With HSE06 ΔSCF on r2SCAN+rVV10 geometries, we obtain for a surface Hf atom (bonded to 4 O and 2 F, and to N of the adsorbate; 1.0 Å below the adsorbate-free surface's top heavy atom) beside intact adsorbed HNMe2 on fluorinated m-HfO2(001) with 7.6 bridging F/nm² (adsorbate coverage of 0.95 per nm²) (remark: its lab check passed, but had no case like this; one of several forms of this termination; the surface is metastable, as it has a lower form; less sure for a transition metal in a compound) a Hf 4f7/2 core-level shift with respect to the substrate line of -0.02 eV.